Simulation summary

| Crystal | Symmetry | Case | Theory | Mean nearest-neighbour (NN) spacing [angstrom] | Film thickness (nucleus to nucleus) [angstrom] | Shortest interatomic distance [angstrom] |
|---|---|---|---|---|---|---|
| Sr2SiO4 | Fddd | (0 1 0) facet, 10.2 Å film | hybrid DFT (HSE06) | 1.850 | 9.417 | 1.623 |
| Nb-W-Mo compound Nb3W2Mo | P4mm | (1 1 0) facet, 4.5 Å film | DFT (r2SCAN) | 2.589 | 2.262 | 2.517 |